Computed values

formula & space group & case & method & remark & result \\
\hline
F⁻-induced cleavage of the Si-C bond of SiF3-CH2F in water (cluster model of an as-deposited or plasma-treated low-k film) & - & 3 extra explicit H2O, [etchant] = 1 M, associative pathway & ωB97M-V/SMD//B3LYP-D4 & this method missed its lab check & gas-phase electronic part of the Gibbs energy barrier at 25 °C 157.9 kJ/mol; continuum solvation part of the Gibbs energy barrier at 25 °C -33.8 kJ/mol; zero-point part of the Gibbs energy barrier at 25 °C -9.3 kJ/mol; thermal enthalpy part of the Gibbs energy barrier at 25 °C -4.1 kJ/mol; entropic (-TΔS) part of the Gibbs energy barrier at 25 °C 8.9 kJ/mol \\
monoclinic zirconium oxide & P21/c & (Hf_Zr–O_i) defect complex, charge +1, spin 1/2, about C1 symmetry, nucleus: Hf with 8 O at 2.04 to 2.81 Å, part of the defect, 2.81 Å from the atom with the most spin & HSE06 & this charge is never the stable one; the isotropic part lacks core polarization & isotropic ¹⁷⁷Hf hyperfine coupling a 5.07 MHz; axial ¹⁷⁷Hf hyperfine coupling b (A∥ = a + 2b) 1.99 MHz \\
the reaction Ru(CH2CHCHCH2)(CO)3* → Ru(CO)3* + CH2CHCHCH2* on Ru(0001) precovered with 7.5 NH per nm² & - & 1.59 nm² cell & harmonic transition-state theory on optB88-vdW//rev-vdW-DF2 & the same calculation in rev-vdW-DF2 missed its lab check on clean surfaces' barriers; a ligand is bound by another atom than usual; the layer has a lower arrangement that the search missed; no saddle, and the path may rise further; may be too fast, as any rise to the separated fragments isn't counted & log10 of the forward rate constant in s⁻¹ (200 °C) 4.8; log10 of the forward rate constant in s⁻¹ (300 °C) 6.7; log10 of the forward rate constant in s⁻¹ (400 °C) 8.0 \\
monoclinic hafnium dioxide & - & (F_O–Nb_Hf) defect complex, charge 0, spin 1, on the O site with 3 Hf at a mean 2.08 Å, about C1 symmetry, nucleus: Hf with 7 O at 2.02 to 2.26 Å, 3.92 Å from the atom with the most spin & HSE06 & - & net spin on the atom (in its Voronoi cell) 0.011 electrons; net d spin on the atom (in its PAW sphere) 0.010 electrons \\
Mg-doped rock-salt CaO (4 Mg replacing Ca in 16 formula units) & - & single SQS, zero stress, space group Cm, pseudocubic a ≤ b ≤ c & LDA & the same calculation in PBEsol on the r2SCAN+rVV10 structure missed its lab check & optical permittivity along a 3.77; optical permittivity along b 3.77; optical permittivity along c 3.78 \\
elementary step SiH3OC(CH3)(CHC(CH3)(O))* → SiH2OC(CH3)(CHC(CH3)(O))* + H* over the Rh(100) slab & - & - & harmonic transition-state theory on r2SCAN+rVV10//rev-vdW-DF2 & the same calculation in rev-vdW-DF2 missed its lab check on barriers; it probably has a faster way to split; no saddle, as the path falls straight to the products; a reactant or product has no intact minimum; further bonds break past the saddle & log10 of the backward rate constant in s⁻¹ (300 °C, per site at unit coverages) -12.6 \\
amorphous 1:3:2 indium-gallium-zinc oxide & - & O atom (bonded to 1 In and 2 Ga; 2.81 Å from the defect) at an O vacancy holding one H (charge +1; as H on metal; the missing O was bonded to 3 Ga; nearest metals Ga at 1.8 Å, Ga at 1.8 Å, Ga at 3.3 Å, Ga at 3.4 Å and Ga at 3.4 Å) & r2SCAN & not checked against measurements; a learned potential made the glass; without the cell's charged background, about 0.2 eV higher per unit of positive charge; with the core hole its sign may differ & initial-state O 1s binding-energy shift (relative to its element's mean in the defect-free film) 0.39 eV; initial-state O 1s binding-energy shift (relative to the same atom without the defect) 0.06 eV \\
c-silicon & - & (Ge_Si–Pt_Si) defect complex, N↑ − N↓ equivalent to 0 μB at q = 0 and 1 μB at q = -1 & r2SCAN & the spin is unsure; the pair isn't bound at some charges; such energies were too low in their lab check & vertical photoionization energy (electron release from charge -1) 0.17 eV; vertical emission energy if radiative (hole capture at charge -1) 0.60 eV \\
α-aluminium oxide & - & (F_O–Hf_Al) defect complex, charge -1, spin 1/2, about C1 symmetry, nucleus: Al with 1 F at 1.76 Å and 5 O at 1.93 to 2.01 Å, 3.01 Å from the atom with the most spin & DD-PBE0 on HSE06 geometries & - & quadrupole coupling eQVzz/h of ²⁷Al -4.86 MHz; net spin on the atom (in its Voronoi cell) 0.071 electrons \\
amorphous Ga-Zn oxide (Ga:Zn = 1:5) & - & Ga atom (bonded to 4 O at 1.79 to 1.90 Å), defect-free, quenched sample 4 & r2SCAN with semicore states & such values missed their lab check; a learned potential made the glass & quadrupole coupling C_Q of ⁷¹Ga -21.0 MHz \\
alpha-quartz germanium oxide & - & (F_O–F_O) defect complex, charge +1, spin 1/2, about C1 symmetry, nucleus: F with 1 Ge at 1.72 Å, part of the defect, 3.2 Å from the atom with the most spin & PBEsol on HSE06 geometries & this charge is never the stable one & net spin on the atom (in its Voronoi cell) 0.001 electrons \\
α-cristobalite SiO2(101) with a single-silanol density of 4.9 nm⁻² & - & band of the Si-O stretch of O bonded to Hf and Si (mixed with the Hf-O stretch of O bonded to Hf and Si; one mode per cell) at the reacting site before the step O-HfBr3* + NH3 → O-HfBr2(NH2)* + HBr (earlier: HfBr4 binds at O-H and loses Br as HBr), computational cell 1.6 nm² in area & rev-vdW-DF2 & such values missed their lab check in r2SCAN+rVV10 & harmonic wavenumber 993 cm-1 \\
γ-InSe (R3m) with Cl on 6.25% of the Se sites (1.1×10²¹ cm⁻³) & - & bulk layered crystal, periodic array of neutral dopants, site beside 3 In (in its layer's upper half, along z), at the undoped r2SCAN+rVV10 lattice, no spin-orbit coupling & LAK on r2SCAN+rVV10 geometries & not checked against measurements & magnetic moment per dopant 0.59 μB; magnetic moment on Cl 0.07 μB; magnetic moment on Cl's neighbors 0.16 μB \\
pre-reaction complex of the gas-phase protolysis WCl5 + CH3CH2OH → W(CH3CH2O)Cl4 + HCl & - & 2S+1 = 2 & ωB97X-D3(BJ) & - & entropy at 298 K and 1 bar relative to the separated reactants -156.8 J/(mol K); total Hirshfeld charge on the first reactant's atoms -0.26 e; net spin population on the first reactant's atoms 0.98 \\
host Si-O bond close to the interface of an amorphous Y2O3 film on amorphous SiO2 & - & 0.7 Å into the amorphous SiO2 from interface 1, total charge 0, reaction: among the atoms of Si-O + a free H atom, a step that breaks Y-O, Y-O and Si-O and forms Y-O, Y-O, Y-O and O-H & r2SCAN+rVV10 + transition-state theory with a kT/h prefactor & one path at one site in one model; a more direct path may be much lower; an end point may not be fully relaxed; may include a change elsewhere in the stack; not checked against measurements & log10 of the zero-point-corrected forward rate per second (at 125 °C) -0.2; log10 of the zero-point-corrected forward rate per second (at 400 °C) 5.4; log10 of the zero-point-corrected reverse rate per second (at 125 °C) -3.5; log10 of the zero-point-corrected reverse rate per second (at 400 °C) 3.5 \\
protonolysis reaction Sn(CH3)4(g) + CH3CH2OH(g) → Sn(CH3CH2O)(CH3)3(g) + CH4(g) & - & - & ωB97X-D3(BJ) & - & Sn-C distance (reacting bond in the first reactant) 2.14 Å; Sn-C Mayer bond order (reacting bond in the first reactant) 1.02; Hirshfeld charge on the Sn in the first reactant 0.52 e; H-O distance (reacting bond in the second reactant) 0.96 Å; H-O Mayer bond order (reacting bond in the second reactant) 0.98 \\
interstitial O near the interface of HfO2/SiO2 on Si(110) & - & 0.9 Å into the amorphous SiO2 from interface 3, the second interface of SiO2 with HfO2, bonded to 1 Hf + 1 O + 1 Si at charge 0, bonded to 1 Hf + 1 Si at charge -2, Fermi level at the VBM of Si, against O2 molecules & r2SCAN & one site in one model; includes a wider rearrangement of the stack; not converged with the cell's size; not checked against measurements & formation energy (charge -2) 0.20 eV \\
low-density a-InGaZnO4 (ρ = 5.53 g/cm³) & - & Ga atom (neighbours O at 1.84, 1.84, 1.84 and 1.85 Å; nearest metal Zn at 2.98 Å; 3.2 Å from the defect) at interstitial H (charge +1; as a hydroxyl; nearest metals In at 2.7 Å, In at 2.8 Å, In at 3.0 Å, Ga at 3.2 Å and Ga at 3.3 Å) & r2SCAN & such values missed their lab check; a learned potential made the glass; includes a lasting rearrangement of the glass; the sign means little, as η is near 1 & quadrupole coupling C_Q of ⁷¹Ga 13.5 MHz; field-gradient asymmetry η 0.92 \\
SiH3N(CH3)2 on Si/Ti-terminated Ti5Si3(0001) & - & - & rev-vdW-DF2 & this method missed its lab check on binding energies; the program warned about an electronic state & harmonic free energy of adsorption at 10 Pa (200 °C) -1.57 eV; harmonic free energy of adsorption at 10 Pa (300 °C) -1.27 eV; harmonic free energy of adsorption at 10 Pa (400 °C) -0.97 eV \\
AlCl on Al/Ru-terminated RuAl(110) & - & - & RPBE//rev-vdW-DF2 & the same calculation in rev-vdW-DF2 missed its lab check & adsorption energy (negative if bound) -2.63 eV; formation energy (against Al(s), HCl(g) and H2(g)) -2.29 eV \\
formation of WH(GeH3)(CO)5 from W(CO)5 and GeH4 by gas-phase oxidative addition & - & - & PW6B95-D3(BJ)//ωB97X-D3(BJ) & the same calculation in ωB97M-V missed its lab check on transition metals' reaction enthalpies; a species has a lower, rearranged form & reaction enthalpy at 298 K -56.4 kJ/mol \\
the reaction Mo(C6H6)2(g) + 13/2 N2H4(g) → MoN(s) + 12 HCN(g) + 13 H2(g) & - & - & RPBE//rev-vdW-DF2 & this method missed its lab check, putting depositions too far uphill & electronic reaction energy 9.86 eV; reaction free energy with each gas at 1 bar (200 °C) -5.68 eV; reaction free energy with each gas at 1 bar (300 °C) -8.16 eV; reaction free energy with each gas at 1 bar (400 °C) -10.69 eV \\
gaseous Ti(MeCp)Br3 & - & name: tribromo(methylcyclopentadienyl)titanium & binary-encounter-Bethe (BEB) theory on G0W0 levels//ωB97X-D3(BJ) & not checked against measurements & peak total electron-impact ionization cross section 31.0 Å²; electron energy at the peak of the ionization cross section 66 eV \\
interstitial iridium impurity in amorphous hydrogenated silicon-rich nitride (SiN:H, 13% H) & - & ensemble mean over amorphous models, lowest-energy site in each & PBEsol on r2SCAN geometries & not checked against measurements; the glass is a bond-switching model; an electronic state is unsure & transition level above valence band (+1/0) 0.74 eV; transition level above valence band (0/-1) 0.85 eV \\
gaseous SOI2 & - & name: diiodooxosulfur & G0W0@ωB97X-D3(BJ)//ωB97X-D3(BJ) & - & binding energy of occupied level 1 (counted from the highest, with levels of like energy grouped) 9.8 eV; binding energy of occupied level 2 (counted from the highest, with levels of like energy grouped) 9.9 eV; binding energy of occupied level 3 (counted from the highest, with levels of like energy grouped) 10.2 eV; binding energy of occupied level 4 (counted from the highest, with levels of like energy grouped) 10.7 eV; binding energy of occupied level 5 (counted from the highest, with levels of like energy grouped) 11.4 eV; binding energy of occupied level 6 (counted from the highest, with levels of like energy grouped) 11.4 eV \\
amorphous InZnO_x (In/Zn = 5/1) & - & O atom (bonded to 3 In; 2.98 Å from the defect) at an O vacancy holding two H (charge 0; as two H on metals; the missing O was bonded to 3 In; nearest metals In at 2.0 Å, In at 2.3 Å, In at 2.5 Å, Zn at 2.9 Å and In at 3.4 Å) & HSE06 on r2SCAN geometries & such values missed their lab check; a learned potential made the glass & quadrupole coupling C_Q of ¹⁷O 6.06 MHz \\
ordered Hf0.5Zr0.5O2 & Pc & (Al_Zr–H_i) defect complex, polar orthorhombic phase, Hf and Zr in alternate (001) planes, charge -1, spin 1/2, about C1 symmetry, nucleus: O with 1 H at 0.98 Å, 1 Al at 1.94 Å, 1 Zr at 2.39 Å and 1 Hf at 2.40 Å, 2.39 Å from the atom with the most spin & r2SCAN on HSE06 geometries & this charge is never the stable one & quadrupole coupling eQVzz/h of ¹⁷O -5.08 MHz; net spin on the atom (in its Voronoi cell) 0.041 electrons \\
bare Ir(111) surface & - & ordered monolayer of the amine C8H19N (R-NH2 → RNH2*, R = octyl), 5.24 × 10¹⁴ molecules/cm², 1 per cell & rev-vdW-DF2 & - & number of gauche bonds in the tails 0 per cell; mean number of bonds to the surface 1 per molecule; bond length from the molecule's N to the surface's Ir 2.19 Å \\
gaseous RuH(CH3O)(CH3)Cp(CO) & - & - & ωB97X-D3(BJ) & - & dipole moment 4.01 D \\
amorphous In-Ga-Zn oxide (In:Ga:Zn = 3:1:1) & - & Zn atom (neighbours O at 1.96, 1.99, 2.04 and 2.43 Å; H at 1.60 Å; nearest metal Ga at 2.91 Å; 1.6 Å from the defect) at an O vacancy holding one H (charge -1; as H on metal; the missing O was bonded to 2 In and 2 Zn; nearest metals Zn at 1.7 Å, Zn at 1.9 Å, In at 2.4 Å, Zn at 2.5 Å and Ga at 3.2 Å) & r2SCAN & such values missed their lab check; a learned potential made the glass; it may ionize in a larger cell; metals trap two of the electrons, and in HSE06 such forms are almost never as stable as charge +1; includes a lasting rearrangement of the glass & quadrupole coupling C_Q of ⁶⁷Zn 18.3 MHz; field-gradient asymmetry η 0.35 \\
defect complex of an oxygen vacancy and an added nitrogen atom near the a-HfO2/a-InGaZn4O7 heterointerface & - & 1.0 Å from interface 1 on the amorphous HfO2 side & r2SCAN & one site in one model; the defect moves or rebonds away from this site; a lower structure may be missing; includes a wider rearrangement of the stack; not checked against measurements & binding energy (positive if bound) relative to a free N atom (Fermi level at the VBM of amorphous InGaZn4O7) 3.84 eV; binding energy (positive if bound) relative to a free N atom (Fermi level at mid-gap of amorphous InGaZn4O7) 1.86 eV \\
cuprite dicopper oxide & - & (Mg_Cu–Na_Cu) defect complex, net charge +1 e & r2SCAN & such values missed their lab check & initial-state O 1s binding-energy shift from the perfect crystal (mean over 2 atoms 1.7 Å from the defect's centre) 0.20 eV; initial-state O 1s binding-energy shift from the perfect crystal (mean over 2 atoms 2.5 Å from the defect's centre) -0.03 eV; initial-state O 1s binding-energy shift from the perfect crystal (one atom 4.1 Å from the defect's centre, the lower in value of 2 sorts there) 0.32 eV; initial-state O 1s binding-energy shift from the perfect crystal (one atom 4.1 Å from the defect's centre, the higher in value of 2 sorts there) 0.38 eV \\